Calculated properties

Formula & Space group & Case & Functional & Result \\
\hline
WNBr & - & two-dimensional crystal & PBE & a-axis lattice constant 3.203 Å; average nearest-neighbor distance 2.257 Å; thickness between the outermost atoms 2.823 Å \\
Al2B4N5P & #8 & - & rev-vdW-DF2 & a-axis lattice constant 14.19 Å; b lattice parameter 2.819 Å; c 9.326 Å; mass density 2.338 g/cc; average nearest-neighbor distance 1.571 Å; conventional-cell β 131.0 degrees \\